{"formula": "TaMoN₂", "sg": "No. 164", "xc": "SevenNet-l3i5 (machine-learned potential)", "lowest Γ-point phonon frequency excluding acoustic modes (imaginary reported as negative) [cm⁻¹]": 39.65}
{"formula": "ZnSiN₂", "sg": "No. 156", "case": "(112̄0) surface plane, 9.1 Å thin film", "xc": "DFT-PBEsol", "EA [eV]": 4.08}
{"formula": "PbSnO₂", "sg": "No. 99", "case": "V_Pb× center, 32-atom supercell, elemental reference states", "xc": "DFT (LDA)", "remark": "doubtful: it includes the strain energy of another functional's geometry", "formation energy [eV]": 3.19}
{"formula": "ordered Mg₁.₅Cd₀.₅HF₃", "sg": "No. 12", "xc": "PBE+D3(BJ)", "electron effective mass [m₀]": 1.46}
{"formula": "FeB-type HfSi", "sg": "No. 62", "case": "(001) surface plane, 7.8 Å thin film", "xc": "DFT (LDA)", "average nearest-neighbor distance ⟨dNN⟩ [angstrom]": 2.517, "z_max − z_min of the slab's atomic positions [angstrom]": 6.721, "closest atom–atom distance [angstrom]": 2.393}
{"formula": "Ge5SSe2Te2", "sg": "Cm", "case": "(010) surface, 4.0 Å film", "xc": "DFT-PBEsol", "ionization potential [eV]": 4.92}
{"formula": "CoSn₂", "sg": "No. 140", "case": "Snᵢ× center, 24-atom simulation cell, Sn-rich chemical potentials", "xc": "DFT-PBEsol", "formation energy [eV]": 5.47}
{"formula": "TaWN₂", "sg": "No. 25", "xc": "DFT-PBEsol", "density of states within about 0.4 eV of the Fermi energy [states/eV per atom]": 0.393}